RPBE run on Pb substituting for Cu at the Σ9 (221)[1-10] symmetric tilt grain boundary in fcc Cu, one Pb atom per 0.39 nm² of boundary, pulled along its normal at 0 K with the lateral lattice held, 80-site bicrystal 5.1 Å across at its narrowest with boundaries 12 Å apart, strain counted from the clean bicrystal's length, tension positive finished: normal component of stress at 0% extension = -4.1 GPa, normal component of stress at 3% extension = -0.5 GPa, normal component of stress at 6% extension = 2.7 GPa, normal component of stress at 9% extension = 5.7 GPa, normal component of stress at 12% extension = 8.0 GPa, normal component of stress at 12.75% extension = 8.4 GPa
RPBE on r²SCAN geometries run on tantalum hemicarbide (P-3m1, no. 164), vacancy-mediated migration of Be, substitutional on the Ta site, paired with a Ta vacancy, chemical potentials limited by the elemental phases or spontaneous vacancy formation, competing compounds neglected (remark: the same calculation in r2SCAN missed its lab check; diffusion in real samples may be far faster) finished: activation energy of diffusion with equilibrium vacancies, Ta-rich = 7.39 eV, activation energy of diffusion with equilibrium vacancies, C-rich = 6.40 eV
HSE06 ΔSCF on r²SCAN geometries run on 4H-silicon carbide (P6_3mc, no. 186), S–F complex (S(C)–F(i)), 4H polytype, charge -1, on the C site with 4 Si at 1.88 to 1.90 Å, atom: F with 3 Si at 1.88 to 1.93 Å, 5 C at 2.29 to 2.35 Å and 1 S at 2.32 Å, part of the defect (remark: such values missed their lab check, which had only other elements) finished: F 1s core-level shift with respect to F_C in the +1 charge state = -2.67 eV
rev-vdW-DF2 run on pristine Rh(111), band of the rock of CH3 bonded to N (the highest in wavenumber of 3 such; one mode per cell) at the reacting site after the step SiMe3(NMe2) → SiMe3* + NMe2*, cell area 1.0 nm² (remark: not checked against measurements; the product may have lower forms) finished: out-of-plane IR intensity per cell = 0.3 km/mol